Computed values

Compound & System & Method & Remark & Harmonic wavenumber [cm-1] \\
\hline
α-Al$_{2}$O$_{3}$ & complex formed by Ca incorporated on the Al sublattice and Si incorporated on the Al sublattice, charge -2, C1 symmetry, local vibrational mode: the only one, mainly a stretch of O-Si & PBEsol at r2SCAN's lattice & its lab check passed, but had no case like this & 913 \\
low-cristobalite SiO$_{2}$(101) (single-silanol coverage: 4.9 nm⁻²) & loss peak (mostly the symmetric C-H stretch of CH3 bonded to Si) in the infrared difference spectrum (after less before, reacting groups only, field normal to the surface, 20 cm-1 line width) of the step O-SiMe3* + HfCl4 → O-HfCl3* + SiMe3Cl (earlier: SiMe3(NMe2) binds at O-H and loses NMe2 as HNMe2), computational cell 1.6 nm² in area & r2SCAN+rVV10 & such values missed their lab check in r2SCAN+rVV10; the product may have lower forms & 3010 \\